orthorhombic Ni5MgP2 (Immm, No. 71), (110) surface plane by the study of adsorption in HSE06+D4 (starting from r2SCAN's structures) -> HSE06-D4 adsorption energy of OH -1.20 eV, ΔE_Cl* (HSE06+D4) -2.04 eV, E_ads(Cl) − E_ads(OH) (HSE06+D4) -0.84 eV
columbite-type nickel metavanadate, (010) surface plane, slab: large by the study of adsorption in HSE06+D4 (starting from r2SCAN's structures) -> HSE06-D4 adsorption energy of OH 1.57 eV
Gd2TiO5 (Pnma), (210) surface, slab: large by the study of adsorption in HSE06+D4 (starting from r2SCAN's structures) -> HSE06-D4 adsorption energy of OH 1.73 eV
monoclinic Gd4La2O9 (C2/m, No. 12), (20-1) surface plane, slab: large by the study of adsorption in HSE06+D4 (starting from r2SCAN's structures) -> HSE06-D4 adsorption energy of OH 1.60 eV